Simulation summary

Formula; Case; Theory; Remark; Result
amorphous indium gallium zinc oxide with an atomic ratio of In:Ga:Zn = 1:3:2; "O atom (bonded to 1 In, 1 Ga and 1 Zn; 2.83 Å from the defect) at an O vacancy with one H 3.8 Å away (charge -1; as H on metal; the missing O was bonded to 3 Ga; the metals nearest to the vacant site are Ga at 1.4 Å, In at 2.1 Å, Zn at 2.4 Å, Ga at 3.3 Å and Ga at 3.4 Å)"; DFT (r2SCAN); "such values missed their lab check; a learned potential made the glass; metals trap two of the electrons, and in HSE06 such forms are almost never as stable as charge +1"; "quadrupole coupling C_Q of ¹⁷O 4.86 MHz; field-gradient asymmetry η 0.18"
B3 AlAs; zinc incorporated on the aluminum sublattice, in its lowest form at each charge; DD-r2SCAN; not checked against measurements; "relaxation volume (charge 0) 0.3 Å³; slope of the formation energy with tensile biaxial strain in the (001) plane (charge 0) -1 meV/%; slope of the formation energy with tensile strain under uniaxial stress along [110] (charge 0, minimum over orientations) -23 meV/%; slope of the formation energy with tensile strain under uniaxial stress along [110] (charge 0, maximum over orientations) 21 meV/%"